{"formula": "KNaV2O6", "sg": "C2", "xc": "r2SCAN meta-GGA", "formation energy [eV atom⁻¹]": -2.50}
{"formula": "ilmenite-type MgGeO3", "sg": "R-3", "xc": "HSE06 hybrid DFT", "formation energy [eV atom⁻¹]": -2.20, "experiment": "MgGeO3 (phase not stated): formation enthalpy = -1208.3 kJ/mol (298 K)"}
{"formula": "SrCaLaI7", "sg": "C2/m", "xc": "r²SCAN+rVV10", "formation energy [eV atom⁻¹]": -1.75}
{"formula": "Ta2Nb5C3Te8", "sg": "P-3m1", "xc": "DFT (PBE)", "formation energy [eV atom⁻¹]": -0.48}
{"formula": "Hg4OF6", "sg": "P63mc", "xc": "r2SCAN meta-GGA", "formation energy [eV atom⁻¹]": -1.40}
{"formula": "RbNa5O3", "sg": "P3m1", "xc": "DFT (PBE)", "formation energy [eV atom⁻¹]": -1.12}
{"formula": "RbLaEuF6", "sg": "P3", "xc": "r2SCAN meta-GGA", "formation energy [eV atom⁻¹]": -4.03}
{"formula": "CoPt2Se4", "sg": "C2/m", "xc": "r2SCAN meta-GGA", "formation energy [eV atom⁻¹]": -0.24}
{"formula": "Cu4AsTe3", "sg": "Cmm2", "xc": "DFT (PBEsol)", "formation energy [eV atom⁻¹]": 0.01}
{"formula": "Na2NiS2", "sg": "Cmc21", "xc": "r²SCAN+rVV10", "formation energy [eV atom⁻¹]": -0.96}
{"formula": "Nb3SI7", "sg": "P3m1", "xc": "r²SCAN+D3", "formation energy [eV atom⁻¹]": -0.76}
{"formula": "EuTcO3", "sg": "I4/mcm", "xc": "r2SCAN meta-GGA", "formation energy [eV atom⁻¹]": -2.42}